Calculated properties

According to r²SCAN+rVV10 with HSE06 band edges, P-3m1 MgBr2(0001) on P-4m2 Si3Ge(210) [diamond structure (310)] has a valence offset (film less substrate) of -3.05 eV and a conduction offset (film less substrate) of 1.58 eV.
At the r²SCAN+rVV10 with HSE06 band edges level, the orthorhombic InGaN₂(100) [wurtzite (11-20)]/tetragonal zinc tin phosphide (100) interface shows a valence offset (film less substrate) of -1.18 eV and a conduction offset (film less substrate) of -1.30 eV.
At the r²SCAN+rVV10 with HSE06 band edges level, the monoclinic zirconium triselenide (001)/tetragonal copper gallium sulfide (110) interface shows a valence offset (film less substrate) of 0.0511 eV and a conduction offset (film less substrate) of -1.19 eV.
At the r²SCAN+rVV10 level, cubic cesium lead bromide (100) with a CsCl-type PrHg(100) overlayer, lattice match 2 shows a shortest distance across of 2.94 Å and an interface dipole of -0.266 eV.
According to DFT-r2SCAN, Hf on BeTe(110) has an interface energy of 0.379 J/m².
According to r²SCAN+rVV10, cubic boron phosphide (100) with a hexagonal niobium nitride (101̄0) overlayer has a shortest distance across of 1.44 Å and an interface dipole of 0.876 eV.
At the r²SCAN+rVV10 level, Pnma Sr3GeO(010) on Pa-3 MgTe2(100) shows a work of separation of 1.58 J/m², a shortest distance across of 2.01 Å and an interface dipole of -2.42 eV.
At the r²SCAN+rVV10 with HSE06 band edges level, F-43m CdTe(110) on F-43m CdS(110) shows a valence offset (film less substrate) of 0.864 eV and a conduction offset (film less substrate) of 0.0455 eV. When the interface of CdTe with CdS is measured, the valence band offset is 0.94 eV (in size) and the conduction band offset is 0.03 eV (CdTe's edge is the higher, approximate, actual solar-cell interface).
According to r²SCAN+rVV10, orthorhombic strontium pyroniobate (010) with a hexagonal tantalum disulfide (0001) overlayer has a shortest distance across of 3.02 Å and an interface dipole of -0.267 eV.
At the r²SCAN+rVV10 with HSE06 band edges level, Pnma BaCu2S2(100) on Pm-3m BaZrO3(100) shows a valence offset (film less substrate) of 1.68 eV and a conduction offset (film less substrate) of -0.962 eV.
At the r²SCAN+rVV10 with HSE06 band edges level, P41212 TeO2(101) on Fm-3m GeTe(100) shows a valence offset (film less substrate) of -3.11 eV and a conduction offset (film less substrate) of 0.730 eV.
At the r²SCAN+rVV10 level, orthorhombic scandium aluminate (100) with a tetragonal tantalum dioxide (100) overlayer shows a shortest distance across of 1.90 Å and an interface dipole of 0.780 eV.
At the r²SCAN+rVV10 with HSE06 band edges level, the trigonal Rb₂PtC₂(101̄0)/monoclinic zirconium triselenide (001) interface shows a valence offset (film less substrate) of 0.411 eV and a conduction offset (film less substrate) of 0.953 eV.
At the r²SCAN+rVV10 level, copper(111)/Sn-terminated 211 MAX-structured zirconium tin carbide (0001) shows a work of separation of 2.62 J/m², a work of adhesion (at most twice the metal's surface energy) of 2.62 J/m², a contact angle of 65.5 degrees and a spacing of 2.29 Å.
At the r²SCAN+rVV10 level, half-Heusler NdPdBi(110) with a cubic lead sulfide (110) overlayer, lattice match 2 shows a work of separation of 1.21 J/m², a shortest distance across of 2.62 Å and an interface dipole of 0.157 eV.
At the DFT-r2SCAN level, Ni₈SiP₂ (Immm) shows a mass that the first step takes up as Mg of 2.4 %.